compound, space group, case, theory, remark, formation energy [eV per atom]
InZrSc5Sn, Amm2, -, DFT (PBEsol), -, -0.39
W-Ru-Ir-Pt compound W₂Ru₄IrPt, No. 5, "ordered, space group C2", r2SCAN meta-GGA, -, -0.25
Hf-Ru compound Hf₃Ru, No. 223, -, PET-MAD-S 1.6 (machine-learned potential), -, -0.18
CHN, No. 107, -, rVV10, -, 0.21
Rh-Pt-Cu compound Rh₆PtCu, No. 12, -, r2SCAN+rVV10, doubtful: it includes the strain energy of another functional's geometry, 0.01
WNb₃C₂N₂, No. 156, -, DFT (PBEsol), -, -0.79
NiAs-type SnIr, -, -, RPA@r2SCAN, -, -0.28
Cd₆HgS₇ (cadmium mercury sulfide), No. 160, -, HSE06 hybrid DFT, doubtful: it includes the strain energy of another functional's geometry, -0.67
Ag₂BaSiS₃Se, No. 35, -, MACE-MPA-0+D3(BJ) (machine-learned potential), -, -0.94
ordered Sc₀.₅Al₀.₅N, No. 166, -, r2SCAN meta-GGA, -, -1.77
Pb₃Se₂Te, No. 10, -, DFT (PBEsol), -, -0.47
Ni-Au-Ga compound Ni₃Au₃Ga₂, No. 47, -, r2SCAN meta-GGA, -, -0.14
CoNi₂InSb (cobalt nickel indium antimonide), No. 156, -, RPA@r2SCAN, -, 0.01
GaAlO₃ (gallium aluminum oxide), No. 10, -, GAM, -, -2.03
Pt₇Ge₂Si₂, No. 156, -, PET-MAD-S 1.6 (machine-learned potential), -, -0.36
CrMn₂SiS₆, No. 146, -, HSE06 hybrid DFT, doubtful: it includes the strain energy of another functional's geometry, -0.74